Calculated properties

monolayer Bi2Se3 on Ni(100) by r2SCAN+rVV10 with HSE06 band edges (remark: the sheet didn't stay whole; this method failed a lab check: a barrier's change between two contacts, against spectra) => p-type Schottky barrier 1.51 eV